{"compound": "NiGeO3", "space_group": "R-3", "system": "(0001) slab, slab thickness = 9.1 Å", "method": "HSE06", "calculated band gap [eV]": 4.34}